{"compound": "VNiC", "space_group": "P-62m", "system": "on the lattice of TiNiC", "method": "DFT (LDA)", "net moment [μB per atom]": 0.0}
{"compound": "PtPd3Mn4", "space_group": "I4/mmm, #139", "method": "DFT (r2SCAN)", "net moment [μB per atom]": 0.0}
{"compound": "VRuPtAu", "space_group": "Pmmm, #47", "system": "(100)-plane biaxial strain: +3%", "method": "DFT (r2SCAN)", "remark": "doubtful", "net moment [μB per atom]": 0.0}
{"compound": "Ti4Co3Cu", "space_group": "Pmmm, #47", "system": "shear strain of +4.5% between the [100] and [010] directions", "method": "DFT (r2SCAN)", "remark": "doubtful", "net moment [μB per atom]": 0.2}
{"compound": "K2MoBr6", "space_group": "R-3", "method": "TM", "net moment [μB per atom]": 0.2}
{"compound": "HfNbVN3", "space_group": "P312, #149", "method": "BEEF-vdW", "net moment [μB per atom]": 0.2}
{"compound": "LaAuCo2", "space_group": "R3m, #160", "method": "AM05", "net moment [μB per atom]": 0.6}
{"compound": "NiAu2In", "space_group": "P4/mmm, #123", "system": "lattice fixed to that of PdAu2In", "method": "r²SCAN+rVV10", "net moment [μB per atom]": 0.1}
{"compound": "CaDyIr2Al", "space_group": "C2, #5", "method": "DFT (PBEsol)", "net moment [μB per atom]": 1.0}
{"compound": "Co2Si", "space_group": "Fm-3m, #225", "system": "lattice fixed to that of Ir2Si", "method": "DFT (LDA)", "net moment [μB per atom]": 0.3}
{"compound": "rutile MoO2", "space_group": "P4_2/mnm, #136", "system": "shear strain of +2.4% between the [110] and [001] directions", "method": "vdW-DF", "remark": "doubtful: the run may have ended in a false, metastable or unconverged electronic or spin state", "net moment [μB per atom]": 0.0}
{"compound": "MnFeInGa", "space_group": "Pmmm, #47", "system": "(010)-plane biaxial strain: -1%", "method": "optB88-vdW", "net moment [μB per atom]": 1.2}
{"compound": "Mn4Pd3Ni", "space_group": "P4/mmm, #123", "method": "DFT (LDA)", "net moment [μB per atom]": 2.2}
{"compound": "FePt2Ni", "space_group": "P4/mmm", "method": "WC", "net moment [μB per atom]": 1.2}
{"compound": "Ba2LaRuO6", "space_group": "R-3, #148", "system": "+2% uniaxial deformation along [0001]", "method": "mBJ", "remark": "not the ground state", "net moment [μB per atom]": 0.3}
{"compound": "TiWS2Te2", "space_group": "P-6m2, #187", "method": "DFT (r2SCAN)", "remark": "doubtful: the cells may be in different spin or electronic states, so their differences needn't come from the stated change", "net moment [μB per atom]": 0.0}
{"compound": "AgMn2InTe4", "space_group": "I-42m, #121", "system": "+1.5% (001) biaxial strain, out-of-plane dimension fixed", "method": "DFT (r2SCAN)", "net moment [μB per atom]": 0.0}
{"compound": "Co4Si", "space_group": "I4/m, #87", "system": "-1% uniaxial deformation along [001]", "method": "DFT (PBEsol)", "net moment [μB per atom]": 0.8}
{"compound": "Sc5Co4Ni", "space_group": "P4/mmm, #123", "method": "DFT (PBEsol)", "net moment [μB per atom]": 0.0}
{"compound": "VC2", "space_group": "P6/mmm, #191", "system": "lattice fixed to that of VB2", "method": "DFT (LDA)", "net moment [μB per atom]": 0.0}
{"compound": "CrTiHfN3", "space_group": "Imm2, #44", "method": "DFT (PBEsol)", "net moment [μB per atom]": 0.3}
{"compound": "MnAl", "space_group": "P4/mmm", "system": "at 10 GPa", "method": "rVV10", "net moment [μB per atom]": 0.9}
{"compound": "Fe3Ge", "space_group": "Pm-3m", "method": "TPSS", "net moment [μB per atom]": 1.6, "experiment": "saturation moment per atom 1.65 μB (cubic L1_2 (ε1), 0 K)"}
{"compound": "WFeCoSi", "space_group": "F-43m, #216", "method": "r²SCAN+rVV10", "net moment [μB per atom]": 0.7}